DFT results

compound & symmetry & case & method & remark & result \\
\hline
Ge1 Si1 & Pmma & 2 + 2 superlattice & GFN1-xTB (tight binding) & - & volume 23.1 Å³/atom \\
S2 Ta1 & - & two-dimensional structure, two layers, turned 180°, S over Ta & optB88-vdW & - & density of states within about 0.2 eV of the Fermi level 0.801 states/eV per atom; binding energy of the two layers 0.468 J/m² \\
Cd2 Hf1 Pd2 Ti1 Zn2 & Pmm2 & 1 + 1 superlattice & rSCAN & doubtful: the average over energy may be far from the value at the Fermi level itself, and can even change the other way & density of states within about 0.4 eV of the Fermi level 0.606 states/eV per atom \\
In1 S1 & - & two-dimensional structure, two layers, turned 180°, S over In & HSE06 hybrid DFT & - & electron affinity 4.34 eV \\